DFT results

Within PBEsol, hexagonal InAlS3 (space group P6_3/mmc) (+2% biaxial strain parallel to (10-10)) (remark: doubtful) is found to have a hole effective mass (harmonic mean over directions) of 0.807 mₑ.
Within SCAN, trigonal Fr2SnH6 (space group P-3m1) is found to have a hole effective mass (harmonic mean over directions) of 1.244 mₑ.
trigonal Hf2Sn3S4Se6 (space group P3m1) (-1.5% biaxial strain parallel to (0001)) was studied in TASK, where its hole effective mass (harmonic mean over directions) equals 0.322 mₑ.
monoclinic Zn2Cd3SeTe4 (space group Cm) was studied in r2SCAN, where its hole effective mass (harmonic mean over directions) equals 0.229 mₑ.
rhombohedral CsLuCl2Br2 (space group R3m) (external pressure of 2 GPa) was studied in r²SCAN+rVV10, where its hole effective mass (harmonic mean over directions) equals 1.466 mₑ.
Within PBEsol, cubic Sr6N2BiP (space group Fm-3m) (remark: doubtful: the gap is so narrow that the bands may be inverted) is found to have a hole effective mass (harmonic mean over directions) of 0.173 mₑ.
Within r2SCAN, GaAsO3 (space group R3m) is found to have a hole effective mass (harmonic mean over directions) of 1.617 mₑ.
Within PBEsol, tetragonal Na2UF8 (space group I4/mmm) is found to have a hole effective mass (harmonic mean over directions) of 4.007 mₑ.
monoclinic TiMnO4 (space group P2_1/c) (+2% biaxial strain parallel to (001)) was studied in r2SCAN, where its hole effective mass (harmonic mean over directions) equals 2.440 mₑ, its largest atomic spin magnetic moment equals 2.762 Bohr magnetons, its elastic strain energy equals 9.661 meV per atom and its average in-plane normal stress (+ tensile, − compressive) equals 8.031 GPa.
Within r2SCAN, monoclinic C2H4N2Se2 (space group P2_1/c) (remark: doubtful) is found to have a hole effective mass (harmonic mean over directions) of 1.323 mₑ.
Within LDA, B2 barium monosulfide is found to have a hole effective mass (harmonic mean over directions) of 0.441 mₑ.
Within mBEEF, tetragonal SrY2H8 (space group P4/mmm) is found to have a hole effective mass (harmonic mean over directions) of 0.321 mₑ.